Simulation summary

Calculations on the reaction O-H* + Hf(NMe2)4 → O-Hf(NMe2)3* + HNMe2 (Hf(NMe2)4 = tetrakis(dimethylamido)hafnium) at a full inhibitor layer of (3-aminopropyl)triethoxysilane (bound by APTES + H* → SiC7H18NO2* + C2H6O; 1.4 per nm²) on a-SiO2 slab with 4.1 surface OH per nm² (1.45 nm² cell, gas at 10 Pa) with transition-state theory on optB88-vdW//r²SCAN+rVV10 (remark: not checked against measurements; from a constrained structure, not a true saddle; one patch of a glass that a learned potential made; the slab has a lower form; with estimated vibrations) yield a lg(r_net / s⁻¹) per site, competing pathways excluded, T = 150 °C of 3.2, a lg(r_net / s⁻¹) per site, competing pathways excluded, T = 250 °C of 2.1 and a lg(r_net / s⁻¹) per site, competing pathways excluded, T = 350 °C of 1.4.